Q: What does rev-vdW-DF2//r2SCAN+rVV10 give for (2,4-dimethylpentadienyl)(ethylcyclopentadienyl)ruthenium adsorbed on a full inhibitor layer of butylphosphonic acid (bound by BuPO3H2 + OH* → PC4H10O3* + H2O; 3.4 per nm²) on non-crystalline SiO2 with 4.1 surface OH groups per square nanometer (1.45 nm² periodic slab model) (remark: not checked against measurements; one patch of a glass that a learned potential made; the slab has a lower form)?
A: The energy change on adsorption of the intact molecule (negative if bound) is -0.83 eV.

Task: estimate the optB88-vdW//r2SCAN+rVV10 result for butanoic acid adsorbed on W(110) (clean surface) (1.13 nm² periodic slab model) (remark: not checked against measurements; the adsorbed molecule has a nearly broken bond).
Answer: energy change on adsorption of the intact molecule (negative if bound) -1.97 eV

Q: What does optB88-vdW//r2SCAN+rVV10 give for trichloro(cyclopentadienyl)hafnium adsorbed on a full inhibitor layer of aniline (bound by aniline → C6H6N* + ½ H2; 1.9 per nm²), less one molecule per cell, on Ru(0001) (clean surface) (1.57 nm² periodic slab model) (remark: not checked against measurements)?
A: The energy change on adsorption of the intact molecule (negative if bound) is -2.17 eV.